Cl1 O1 Ti1, 2D sheet, with the lattice vectors of VOCl by r2SCAN meta-GGA → WF 5.18 eV